the aqueous cleavage of the In-O bond of In(OH)2(H2O)-OGa(OH)2(H2O) (a cluster model of an oxide of In, Ga, Zn or Sn, such as IGZO or ITO) by HF with H3O⁺ (3 further explicit waters, etchant at 1 mol/L, its parts already together, a path on which the metal first binds the new group) was studied in PBE0-D3(BJ)/SMD//B3LYP-D4 (remark: this method missed its lab check; the metal has fewer neighbors than in many solids, so may react far more easily than its film; the metal may hold too few waters; ωB97M-V's barriers on metals are below measured ones; forms with a further bridge, which can be much lower, were left out), where its Gibbs free energy barrier at 25 °C (largest rise from the reactants or any preceding minimum) equals 48.9 kJ mol⁻¹ and its log10 of the pseudo-first-order Eyring rate constant per bond in s⁻¹ at 25 °C and 1 mol/L preassociated etchant equals 4.2. Within PBEsol ΔSCF on r2SCAN+rVV10 geometries, a surface Co atom (bonded to 9 Co, and to Ru of the adsorbate; 0.1 Å above the adsorbate-free surface's top heavy atom; one of 2 alike) beside intact adsorbed (benzene)(1,3-cyclohexadiene)ruthenium on adsorbate-free Co (0001) facet (coverage 1.19 per nm²) (remark: its lab check passed, but had no case like this; partly dissociated, with a bond stretched by over 18%; its calibration, in a metal, may not carry over; about the mean of a spin-split line) is found to have a BE(Co 2p3/2) relative to the Fermi edge with single-line experimental calibration of 778.21 eV. Within HSE06 at r2SCAN's lattice, a complex of a C dopant on an O site and a Ti dopant on an In site in cubic In₂O₃ (charge +1, C1 symmetry, local vibrational mode: the 2nd highest of 2) (remark: its lab check passed, but had no case like this) is found to have a harmonic frequency ω of 718 cm-1. gaseous Co(C2Me2)(CO)2(NO) (name: (2-butyne)dicarbonyl(nitrosyl)cobalt) was studied in r2SCAN-D4//ωB97X-D3(BJ) (remark: not checked against measurements), where its vertical ionization energy equals 7.60 eV, its adiabatic ionisation potential (AIP) equals 7.37 eV and its electron affinity (adiabatic) equals 0.94 eV.